Calculated properties

Q: What does r²SCAN give for W2MoTa3C3 (P3m1, No. 156)?
A: The average volume per atom is 13.1 Å^3/atom.

Task: estimate the HSE06 result for In3N2As (I4/mmm, No. 139).
Answer: DOS near EF (about ±0.2 eV) 0.127 states/eV per atom

Q: What does GGA-PBEsol give for GaFe2 (P-3m1, No. 164)?
A: The c12 is 129.4 GPa, the c13 is 90.57 GPa, the c33 is 341.9 GPa, the c44 is 63.60 GPa, the largest single-site spin moment (m_max) is 2.252 Bohr magnetons and the Voigt-Reuss-Hill Poisson ratio ν_VRH is 0.344.

Task: estimate the GGA-PBEsol result for Al4PNSb2 (I-42m, No. 121).
Answer: average volume per atom 20.8 Å^3/atom

Q: What does r²SCAN give for W2MoInSe3 (P2_1/m, No. 11)?
A: The calculated band gap is 0.00 eV.

Task: estimate the GGA-PBEsol result for Cu3Ag2Co2 (R3m, No. 160).
Answer: DOS near EF (about ±0.2 eV) 0.780 states/eV per atom, DOS spin polarization near EF -60.46 % and largest single-site spin moment (m_max) 1.675 Bohr magnetons

Task: estimate the HSE06 result for Zn2Cd4Se5Te (P3m1, No. 156) (remark: doubtful: it includes the strain energy of another functional's geometry).
Answer: E_form -0.72 eV per atom

Task: estimate the r²SCAN result for GaInCo2Ir2Hf2 (P-4m2, No. 115).
Answer: lattice parameter a 4.575 Å, lattice constant c 5.925 Å, crystallographic density Dx 13.98 g/cm³, average distance from each atom to its closest neighbor 2.695 Å, shortest Ir nearest-neighbour distance 2.710 Å and longest center-to-vertex distance in the Ir coordination polyhedron 3.237 Å